We ran MACE-MPA-0 (machine-learned potential) on RhCoAl$_2$ in P4/mmm (under uniaxial strain of +1.5% in the [100] direction) and found that its E$_{strained}$ − E$_{unstrained}$ is 2.498 meV/atom and its uniaxial normal stress (compression negative) is 4.196 GPa.
When ordered Zr$_{0.5}$Ti$_{0.5}$Se$_2$ in P2/m ((100) plane strained biaxially by +1%, remaining dimensions unchanged) is calculated with PBE+D3(BJ), the E$_{strained}$ − E$_{unstrained}$ is 1.667 meV/atom and the average in-plane stress (tensile positive) is 1.303 GPa.
We ran PBEsol on cubic CsPbBr3 in Pm-3m (+2% uniaxial strain along [110]) and found that its E$_{strained}$ − E$_{unstrained}$ is 0.662 meV/atom and its uniaxial normal stress (compression negative) is 0.278 GPa.
When bismuth scandate in R3c (-1% biaxial strain parallel to (0001)) is calculated with PBEsol, the E$_{strained}$ − E$_{unstrained}$ is 2.420 meV/atom and the average in-plane stress (tensile positive) is -2.908 GPa.
We ran GFN1-xTB (tight binding) on SiGe in P-6m2 (-1% biaxial strain in the (10-10) plane) and found that its E$_{strained}$ − E$_{unstrained}$ is 2.201 meV/atom and its average in-plane stress (tensile positive) is -1.531 GPa.
We ran PBE on SnPtS4 in P2/m (+1% biaxial strain in the (100) plane) (remark: doubtful: it includes the strain energy of another functional's geometry) and found that its E$_{strained}$ − E$_{unstrained}$ is -1.136 meV/atom.
We ran GFN1-xTB (tight binding) on Ga2Al2P3As in Amm2 (-1.2% uniaxial strain along [010]) and found that its E$_{strained}$ − E$_{unstrained}$ is 0.917 meV/atom and its uniaxial normal stress (compression negative) is -1.129 GPa.
We ran MACE-MPA-0 (machine-learned potential) on Ni2PCl in P-4m2 (+3% biaxial strain in the (001) plane, other dimensions held) and found that its E$_{strained}$ − E$_{unstrained}$ is 8.958 meV/atom and its average in-plane stress (tensile positive) is 2.860 GPa.
When ordered GaSe$_{0.5}$S$_{0.5}$ in P3m1 (under uniaxial strain of +3% in the [1-100] direction) is calculated with SevenNet-l3i5+D3(BJ) (machine-learned potential), the E$_{strained}$ − E$_{unstrained}$ is 4.558 meV/atom and the uniaxial normal stress (compression negative) is 2.123 GPa.
When TiTa3Nb2C3 in Cm (+1% biaxial strain in the (001) plane) is calculated with PET-OMat-S (machine-learned potential), the E$_{strained}$ − E$_{unstrained}$ is 3.988 meV/atom and the average in-plane stress (tensile positive) is 4.507 GPa.
We ran PBEsol on Cu2GaAlO4 in P-3m1 (-3% biaxial strain in the (0001) plane) and found that its E$_{strained}$ − E$_{unstrained}$ is 20.44 meV/atom and its average in-plane stress (tensile positive) is -10.71 GPa.
When Li4TaBiNb2O12 in R3 (+3% uniaxial strain along [0001]) is calculated with optB88-vdW (remark: doubtful: it includes the strain energy of another functional's geometry), the E$_{strained}$ − E$_{unstrained}$ is 2.338 meV/atom.
When spinel cadmium gallate (-0.5% biaxial strain parallel to (001)) is calculated with PBEsol, the E$_{strained}$ − E$_{unstrained}$ is 0.404 meV/atom and the average in-plane stress (tensile positive) is -0.857 GPa.
When low quartz (silicon dioxide) (under uniaxial strain of +2% in the [11-20] direction) is calculated with PET-MAD-S 1.6 (machine-learned potential), the E$_{strained}$ − E$_{unstrained}$ is 1.263 meV/atom and the uniaxial normal stress (compression negative) is 1.617 GPa.
We ran PET-OMat-S (machine-learned potential) on TiNbAl6 in Cmmm (-0.5% uniaxial strain along [100]) and found that its E$_{strained}$ − E$_{unstrained}$ is 0.310 meV/atom and its uniaxial normal stress (compression negative) is -1.256 GPa.
When Cd$_2$Zn$_6$S$_7$Se in P3m1 (-0.8% biaxial strain parallel to (0001)) is calculated with PBEsol, the E$_{strained}$ − E$_{unstrained}$ is 1.337 meV/atom.